Within r2SCAN+rVV10, aluminum-doped Hf0.5Zr0.5O2 in the polar Pca2_1 phase, Al on 6.25% of cation sites with compensating V_O on 1.56% of O sites ((001) film, +2% biaxial strain, one Hf15Zr15Al2O63 SQS, lowest-barrier unconstrained switching path found, 32 f.u.) is found to have a V‡ per cation site of 34.33 Å^3 and a calculated Eg (at the transition state) of 3.91 eV. Within r2SCAN+rVV10, yttrium-doped wurtzite AlN, 8.33% of cation sites, column-ordered along the c direction (stress: 0, cell: Al44Y4N48, polarization reversal path: lowest found without constraints, formula units switched: 48) is found to have a V‡ per cation site of 22.25 Å^3, a c/a at the transition state of 1.625 and a calculated Eg (at the transition state) of 3.98 eV. Within r2SCAN+rVV10, beryllium-doped ZrO2 in the polar Pca2_1 phase, Be on 3.12% of cation sites with compensating V_O on 1.56% of O sites ((111)-oriented film at 0% biaxial strain, single Zr31BeO63 special quasirandom structure) is found to have a cell volume divided by the number of cation sites of 33.89 Å^3, a ⟨δ_polar⟩ of the anions from fluorite sites of 0.266 Å and a mean biaxial stress (tension positive) of -0.4 GPa. Within r2SCAN+rVV10, zirconium-doped wurtzite AlN (6.25% of the cation sites) with 2.08% compensating cation vacancies ((0001)-oriented film at +2% biaxial strain, single Al44Zr3N48 special quasirandom structure) is found to have a cell volume divided by the number of cation sites of 21.81 Å^3, a c/a lattice parameter ratio of 1.520, a mean internal coordinate u of 0.3946 and a mean biaxial stress (tension positive) of 8.0 GPa. Within r2SCAN+rVV10, wurtzite Al0.83Sc0.17N with Gd on 2.08% of the cation sites (stress-free, one quasi-random Al39Sc8GdN48 cell) is found to have a cell volume divided by the number of cation sites of 22.18 Å^3, a c/a lattice parameter ratio of 1.575 and a mean internal coordinate u of 0.3865. Sr-doped monoclinic ZrO2 (P21/c) with Sr on 3.12% of cation sites and charge-compensating vacancies on 1.56% of O sites (in-plane lattice fixed to the polar phase's (001) plane at +2% biaxial strain, most stable orientation of this phase, one Zr31SrO63 special quasirandom structure) was studied in r2SCAN+rVV10, where its cell volume divided by the number of cation sites equals 35.48 Å^3 and its mean biaxial stress (tension positive) equals -0.3 GPa. Within r2SCAN+rVV10, Pca2_1 HfO2:(Gd,Ge) with 12.5% Gd and 6.25% Ge on the cation sublattice and 3.12% charge-compensating V_O on the O sublattice (zero external stress, random alloy modelled by one Hf26Gd4Ge2O62 SQS) is found to have a cell volume divided by the number of cation sites of 33.94 Å^3 and a ⟨δ_polar⟩ of the anions from fluorite sites of 0.235 Å. wurtzite-type ZnO with strontium substituted on 4.17% of the cation sites (zero external stress, random alloy modelled by one Zn46Sr2O48 SQS) was studied in r2SCAN+rVV10, where its cell volume divided by the number of cation sites equals 23.95 Å^3, its c/a lattice parameter ratio equals 1.605 and its mean internal coordinate u equals 0.3808. Pca2₁ Hf0.5Zr0.5O2 with 6.25% Ce on the cation sites ((111) film, 0% biaxial strain, one Hf15Zr15Ce2O64 SQS, lowest-barrier unconstrained switching path found, 32 f.u.) was studied in r2SCAN+rVV10, where its V‡ per cation site equals 34.03 Å^3 and its calculated Eg (at the transition state) equals 2.56 eV. hexagonal wurtzite Al0.67Sc0.33N with a cation-site Be fraction of 2.08% and an anion-site O fraction of 2.08% (cell relaxed to zero stress, single Al31Sc16BeN47O SQS, lowest-energy polarization inversion path found with no imposed uniformity, 48 f.u.) was studied in r2SCAN+rVV10, where its V‡ per cation site equals 23.06 Å^3, its c/a at the transition state equals 1.498 and its calculated Eg (at the transition state) equals 3.15 eV. wurtzite-type AlN with yttrium substituted on 33.3% of the cation sites (zero external stress, random alloy modelled by one Al32Y16N48 SQS) was studied in r2SCAN+rVV10, where its cell volume divided by the number of cation sites equals 25.06 Å^3, its c/a lattice parameter ratio equals 1.545 and its mean internal coordinate u equals 0.3930. Within r2SCAN+rVV10, Pca2_1 HfO2:(Al,Ti) with 12.5% Al and 6.25% Ti on the cation sublattice and 3.12% charge-compensating V_O on the O sublattice (zero external stress, random alloy modelled by one Hf26Al4Ti2O62 SQS) (remark: the polar phase is strongly distorted) is found to have a cell volume divided by the number of cation sites of 32.43 Å^3 and a ⟨δ_polar⟩ of the anions from fluorite sites of 0.165 Å. Within r2SCAN+rVV10, lanthanum-doped GaN, hexagonal BN-like polymorph with planarity enforced, 16.7% cation-site doping (zero external stress, random alloy modelled by one Ga40La8N48 SQS) is found to have a cell volume divided by the number of cation sites of 25.70 Å^3 and a c/a lattice parameter ratio of 1.458. Within r2SCAN+rVV10, Pca2₁ Hf0.25Zr0.75O2 with 3.12% Ce on the cation sites (cell relaxed to zero stress, single Zr24Hf7CeO64 SQS, lowest-energy polarization inversion path found with no imposed uniformity, 32 f.u.) is found to have a V‡ per cation site of 33.99 Å^3 and a calculated Eg (at the transition state) of 2.59 eV. Pca2₁ ZrO2 with 6.25% Ti on the cation sites ((001)-oriented film at 0% biaxial strain, single Zr30Ti2O64 special quasirandom structure) was studied in r2SCAN+rVV10, where its cell volume divided by the number of cation sites equals 33.62 Å^3, its ⟨δ_polar⟩ of the anions from fluorite sites equals 0.279 Å and its mean biaxial stress (tension positive) equals 0.0 GPa. Within r2SCAN+rVV10, lanthanum and tantalum co-doped tetragonal-phase Hf0.5Zr0.5O2 (P42/nmc), at 12.5% and 12.5% of cation sites, respectively (zero external stress, random alloy modelled by one Hf12Zr12La4Ta4O64 SQS) (remark: the tetragonal cell is distorted, and is tetragonal only on average) is found to have a cell volume divided by the number of cation sites of 34.74 Å^3. Within r2SCAN+rVV10, wurtzite AlN with Mg on 16.7% of the cation sites and Ta on 8.33% of the cation sites (stress-free, one quasi-random Al36Mg8Ta4N48 cell, uniform polarization reversal through the layered hexagonal structure) is found to have a V‡ per cation site of 20.84 Å^3, a c/a at the transition state of 1.304 and a calculated Eg (at the transition state) of 1.38 eV. Y-doped monoclinic HfO2 (P21/c) with Y on 6.25% of cation sites and charge-compensating vacancies on 1.56% of O sites (in-plane lattice fixed to the polar phase's (001) plane at +3% biaxial strain, most stable orientation of this phase, one Hf30Y2O63 special quasirandom structure) was studied in r2SCAN+rVV10, where its cell volume divided by the number of cation sites equals 35.18 Å^3 and its mean biaxial stress (tension positive) equals 3.8 GPa. wurtzite-type GaN with calcium substituted on 25% and zirconium on 25% of the cation sites (zero stress, single Ga24Ca12Zr12N48 SQS, homogeneous polarization switching via the nonpolar h-BN-like phase) was studied in r2SCAN+rVV10, where its V‡ per cation site equals 26.53 Å^3, its c/a at the transition state equals 1.305 and its calculated Eg (at the transition state) equals 1.49 eV. HfO2 in the polar orthorhombic Pca2_1 phase ((111) film, +1% biaxial strain, lowest-barrier unconstrained switching path found, 32 f.u.) was studied in r2SCAN+rVV10, where its V‡ per cation site equals 33.27 Å^3 and its calculated Eg (at the transition state) equals 4.98 eV. Within r2SCAN+rVV10, aluminum and tungsten co-doped tetragonal-phase ZrO2 (P42/nmc), at 12.5% and 6.25% of cation sites, respectively (zero external stress, random alloy modelled by one Zr26Al4W2O64 SQS) (remark: the tetragonal cell is distorted, and is tetragonal only on average) is found to have a cell volume divided by the number of cation sites of 33.23 Å^3. Within r2SCAN+rVV10, orthorhombic antipolar HfO2 (space group No. 61, Pbca) containing lead on 9.38% of its cation sites and charge-balancing oxygen vacancies on 4.69% of its O sites (zero external stress, random alloy modelled by one Hf29Pb3O61 SQS) is found to have a cell volume divided by the number of cation sites of 33.86 Å^3. wurtzite-type ZnO with calcium substituted on 8.33% of the cation sites ((0001)-oriented film at -3% biaxial strain, single Zn44Ca4O48 special quasirandom structure) was studied in r2SCAN+rVV10, where its cell volume divided by the number of cation sites equals 23.48 Å^3, its c/a lattice parameter ratio equals 1.698, its mean internal coordinate u equals 0.3665 and its mean biaxial stress (tension positive) equals -5.9 GPa. Within r2SCAN+rVV10, polar orthorhombic (Pca21) HfO2 with La on 6.25% of the cation sites, Y on 6.25% of the cation sites and compensating vacancies on 3.12% of the O sites (stress-free, one quasi-random Hf28La2Y2O62 cell, uniform polarization reversal with the polar and spacer layers swapping roles) is found to have a V‡ per cation site of 34.27 Å^3 and a calculated Eg (at the transition state) of 4.21 eV.